Simulation summary

r2SCAN predicts that sphalerite-structure GaN:(Ca,Hf) with 16.7 at.% Ca and 16.7 at.% Hf relative to all cations (fully relaxed, single Ga32Ca8Hf8N48 SQS) (remark: not checked against measurements) has an energy difference from the wurtzite phase, E − E_wurtzite of 47.5 meV per formula unit.

r2SCAN ΔSCF on r2SCAN+rVV10 geometries gives an N atom (in C2H6N; bonded to 2 C, and to Al of the surface) of reacted SiMe2(NMe2)2 (split into C4H12NSi (on Al and O) and C2H6N (on Al)) on bare α-Al2O3(0001) (coverage 0.73 per nm²) (remark: not checked against measurements; other products may be lower) a N 1s core-level shift with respect to N bound to 2 C and Si in gaseous bis(dimethylamino)dimethylsilane of -1.65 eV, a ΔBE_initial(N 1s) vs. N bonded to 2 C and Si in SiMe2(NMe2)2(g) of -0.80 eV and a N 1s core-level shift due to final-state relaxation (reference: nitrogen attached to 2 C and one Si in an isolated SiMe2(NMe2)2 molecule) of -0.85 eV.

rev-vdW-DF2 predicts that the bond scission of adsorbed CH3C(O)O that gives CH2C(O)O* and H* on nickel (111) (remark: not checked against measurements) has a ΔE of reaction with adsorbates at infinite separation of 0.57 eV.

optB88-vdW//rev-vdW-DF2 predicts that loss of a C atom from CHCC(C)CHCHC* to the Ir(211) surface, leaving CHCCCHCHC* + C* (remark: not checked against measurements) has a ΔE of reaction with adsorbates at infinite separation of -0.10 eV.

LAK on r2SCAN geometries gives an O atom (bonded to 2 In and 1 Ga; 3.64 Å from the defect) at an O vacancy (charge 0; the missing O was bonded to 1 In and 1 Ga; nearest metals Ga at 1.6 Å, In at 1.7 Å, Ga at 2.8 Å, Zn at 3.0 Å and Ga at 3.7 Å) in amorphous In-Ga-Zn oxide (In:Ga:Zn = 1:4:1) (remark: such values missed their lab check; a learned potential made the glass) a ¹⁷O QCC (C_Q) of 4.70 MHz.

r2SCAN predicts that CsCl-type IrAl(110) under a thin melt-quenched Ru layer (layer of 32 atoms per nm², mean of 2 samples, 101 Å² surface cell) (remark: not checked against measurements; a learned potential made the layer; so thin a layer can crystallize, which makes the result depend on the cell; a wider cell would probably scatter more) has a share of surface-reflected electrons that conserve k∥ of 0.84 and an interband reflection probability of electrons of 0.05.

transition-state theory on rev-vdW-DF2//r2SCAN+rVV10 (no better than guessing on published processes) gives the initial uptake of HfCl4 after the inhibitor pentanenitrile (100 Pa; a layer with a one-molecule gap in each cell wherever it stays) on clean W(110) surface versus an a-SiO2 surface with 4.1 OH groups per nm² (precursor gas at 10 Pa) (remark: this method missed its lab check on sticking probabilities; first steps on ideal surfaces, not a film's selectivity; one patch of a glass that a learned potential made; the slab has a lower form; this approach missed its lab check on selectivity; uptake on W(110) may be too high) a log10 of the uptake rate ratio of W(110) to SiO2 at 150 °C of 0.1 and a log10 of the uptake rate ratio of W(110) to SiO2 at 250 °C of 0.4.

r2SCAN-D4//ωB97X-D3(BJ) gives dissociative electron attachment to gas-phase Ag(O2CH) giving Ag⁻ + O2CH (remark: not checked against measurements) a reaction threshold energy from thermochemistry at 0 K of 1.63 eV.